Computed values

At the DFT-PBE level, yttrium trihydride (YH3) in #221 shows an incompressibility of 36 GPa. Measurements on YH3 (hexagonal (hcp metal sublattice), P-3c1) find a bulk modulus of 71.9 GPa (pressure derivative 5.0, equation of state fit). According to Stillinger-Weber (force field), ordered Hg0.5Zn0.5Se in #156 (P3m1 ordering, 38% unlike pairs) has an incompressibility of 59 GPa. At the SevenNet-0 (machine-learned potential) level, Ti3VO8 in #12 shows an incompressibility of 199 GPa. According to DFT-r2SCAN, fcc yttrium in #225 has an incompressibility of 38 GPa. In experiments on Y (hcp, P63/mmc), the bulk modulus is 41 GPa. According to SevenNet-l3i5 (machine-learned potential), ordered Mg0.5Zn0.5In2O4 in #216 has an incompressibility of 137 GPa. At the DFT-PBE level, LiGaAsCl in #24 shows an incompressibility of 26 GPa. At the EAM (force field) level, Co2Pd2Ni in #160 shows an incompressibility of 170 GPa. According to SevenNet-l3i5 (machine-learned potential), Ba3Zr2SnO9 in #164 has an incompressibility of 148 GPa.